- single adsorbed Al atom on Al(111) surface-alloyed with Ni to 25% of the top layer: r²SCAN+rVV10 (remark: a lower site may have been missed; the adatom is metastable, as it's lower once it enters or rearranges the surface; the adatom is partly embedded, or the surface buckles under it; the clean slab's structure differs between functionals; the added element's arrangement is assumed) shortest distance to an Al atom at the most stable adsorption site 2.53 Å, Δz from the clean surface's topmost atom, at the most stable binding site 1.59 Å, magnitude of the adatom's Hirshfeld magnetic moment (spin only) at the lowest-energy site 0.00 Bohr magnetons